Simulation summary

With DFT-PBEsol, we obtain for tetragonal ordered ZnSe₀.₅Te₀.₅ (P4̄m2) ((001) biaxial strain, ε = -2.4%) a bulk modulus of 63 GPa.
Experiment gives GaAs (F-43m) a bulk modulus of 75.5 GPa. With DFT-PBEsol, we obtain for ZB GaAs a bulk modulus of 69 GPa.
Calculations on A15 V₃Sb with PET-OMAD-S (machine-learned potential) yield a bulk modulus of 177 GPa.
With DFT-PBEsol, we obtain for hexagonal HfWAlC (P6̄m2) a bulk modulus of 185 GPa.
With PET-OMAD-S (machine-learned potential), we obtain for trigonal ordered InP₀.₅Sb₀.₅ (P3m1) a bulk modulus of 50 GPa.
Experiment gives GaN (hexagonal) a bulk modulus of 210 GPa (derived from measured elastic constants, Brillouin scattering). Calculations on β-GaN with DFT-PBEsol yield a bulk modulus of 188 GPa.
Calculations on NaTl-type LiCd (Fd-3m) with PET-OMAD-S (machine-learned potential) yield a bulk modulus of 42 GPa.
Calculations on tetragonal TiWAl₆ (P4/mmm) with EAM (force field) (remark: doubtful: it relaxed to a cell whose proportions differ from the given one's by over 8%) yield a bulk modulus of 83 GPa.
Measurements on RuAl (Pm-3m) find a bulk modulus of 208 GPa. With DFT-PBEsol, we obtain for CsCl-type RuAl a bulk modulus of 221 GPa.
Experiment gives La2O3 (A-type hexagonal, P-3m1) at ambient pressure a bulk modulus of 113 GPa. With PET-OMAD-S (machine-learned potential), we obtain for A-La₂O₃ (under an applied pressure of 8 GPa) (remark: doubtful: it relaxed to a cell whose proportions differ from the given one's by over 8%) a bulk modulus of 74 GPa.
With DFT-PBEsol, we obtain for Sc2ZnCd (Fm-3m) a bulk modulus of 80 GPa.
Calculations on Heusler ZrCu₂Al with DFT-PBEsol yield a bulk modulus of 141 GPa.